Calculated properties

compound, space group, case, theory, remark, photon energy at which the absorption coefficient reaches 1 μm⁻¹ [eV]
Ba2Nb2O7, P-1, "gap: G0W0, wavelength: 800, thickness: 500", "r2SCAN with independent particles and G0W0's gap, where absorption reaches 1 per μm", "by direct transitions alone, 0.05 eV above the indirect gap", 6.98
Li2TiTeO6, P2/c, -, "r2SCAN with independent particles and HSE06's gap, where absorption reaches 1 per μm", 0.39 eV above the gap, 4.53
diyttrium tritelluride, Fddd, -, "r2SCAN+D4 with independent particles and HSE06's gap, where absorption reaches 1 per μm", 0.88 eV above the gap, 2.10
Na3Bi2(BO3)3, P21/c, "gap: own, wavelength: 589, thickness: 500", "r2SCAN with independent particles and r2SCANh's gap, where absorption reaches 1 per μm", "by direct transitions alone, 0.07 eV above the indirect gap", 4.69
K2ZnO2, Ibam, "gap: HSE06, wavelength: 589, thickness: 500", "r2SCAN with independent particles and HSE06's gap, where absorption reaches 1 per μm", -, 3.79
Ca3PbS4, Pmmm, "gap: HSE06, wavelength: 589, thickness: 500", "r2SCAN with independent particles and HSE06's gap, where absorption reaches 1 per μm", "by direct transitions alone, 0.24 eV above the indirect gap", 2.84
YAsTe, Pnma, "gap: own, wavelength: 589, thickness: 500", "r2SCAN with independent particles and r2SCANh's gap, where absorption reaches 1 per μm", -, 0.69
tetragonal zirconium(IV) oxide, -, "gap: own, wavelength: 589, thickness: 500", "r2SCAN+rVV10 with independent particles and r2SCAN+rVV10's gap, where absorption reaches 1 per μm", "by direct transitions alone, 0.11 eV above the indirect gap", 4.71